First-principles data

According to DFT-LDA, trigonal Sn$_3$SSe$_4$Te in P3m1 has a DOS near E$_F$ (about ±0.2 eV) of 0.190 states/eV per atom.

At the GFN1-xTB (tight binding) level, monoclinic Mo3ReS6Se2 in Cm, No. 8 (-1.5% biaxial strain parallel to (100)) shows a theoretical bandgap energy of 0.00 eV.

According to GGA-PBEsol, monoclinic ordered Ge$_{0.4375}$Si$_{0.5625}$ in Pm has a lattice parameter a of 7.836 Å, a cell parameter along the b axis of 3.923 Å, a c-axis lattice parameter of 11.74 Å, a volumetric mass density of 3.713 g cm⁻³, a mean distance to the closest neighbouring atom of 2.377 Å and a lattice angle β of the conventional cell of 109.5 deg.

At the GGA-PBE level, BaPbHf2O6 in Amm2 (remark: without LO-TO splitting) shows a highest-frequency Γ mode without LO–TO splitting of 717 cm⁻¹.